Simulation summary

Formula	Space group	Theory	Result
SrRhGa4	#63	r²SCAN	minimum Rh–Ga interatomic distance 2.44 Å; first-neighbor distance r(Ga–Ga) 2.63 Å; minimum Sr–Ga interatomic distance 3.09 Å
HfPd6Zn	P4/mmm	r²SCAN	minimum Pd–Zn interatomic distance 2.75 Å; first-neighbor distance r(Pd–Pd) 2.77 Å; minimum Hf–Pd interatomic distance 2.78 Å
YPd2In3	Immm	r²SCAN	minimum Pd–In interatomic distance 2.67 Å; minimum Y–Pd interatomic distance 3.03 Å
Ti3V3Sb2	#155	r²SCAN	minimum Ti–V interatomic distance 2.54 Å; minimum V–Sb interatomic distance 2.83 Å
MgTiTeO6	#163	r²SCAN	minimum Te–O interatomic distance 1.92 Å; minimum Ti–O interatomic distance 1.96 Å; minimum Mg–O interatomic distance 2.17 Å
La4Cu3Sb8	#121	r2SCAN+rVV10	minimum Cu–Sb interatomic distance 2.60 Å; first-neighbor distance r(Sb–Sb) 3.13 Å; minimum La–Cu interatomic distance 3.27 Å
Ba4GaAs4	#137	r2SCAN+rVV10	minimum Ga–As interatomic distance 2.52 Å; minimum Ba–Ga interatomic distance 3.26 Å
ordered LiBr0.5Cl0.5	#115	r²SCAN	minimum Li–Cl interatomic distance 2.39 Å; minimum Li–Br interatomic distance 2.51 Å